formula, system, functional, remark, result
Si(100)-(2×1):H (one H per dimer atom), "reaction Si-H* + TaCl5 → Si-TaCl4* + HCl (ligand exchange on a hydrogen-ended surface), 1.18 nm² cell", rev-vdW-DF2//r2SCAN+rVV10, not checked against measurements, "adsorption energy before reaction (negative if bound) -0.78 eV; reaction energy (from the separated reactants to the separated products) 0.48 eV; reaction energy (from the separated reactants to the adsorbed products, before desorption) 0.33 eV; desorption energy of the gaseous product 0.15 eV"
hydroxylated α-cristobalite SiO₂(101) with 4.9 single silanols per nm², "reaction O-Hf(NEt2)3* + NH3 → O-Hf(NH2)(NEt2)2* + HNEt2 (co-reactant's ligand exchange; following O-H* + Hf(NEt2)4 → O-Hf(NEt2)3* + HNEt2; the grafted Hf is bonded to one O and one OH of the surface), 1.63 nm² cell", ωB97M-V//r2SCAN+rVV10, not checked against measurements, "adsorption energy before reaction (negative if bound) -0.66 eV; reaction energy (from the separated reactants to the separated products) 0.37 eV; reaction energy (from the separated reactants to the separated products, at the best site found) 0.03 eV; reaction energy (from the separated reactants to the adsorbed products, before desorption) -0.11 eV; desorption energy of the gaseous product 0.48 eV"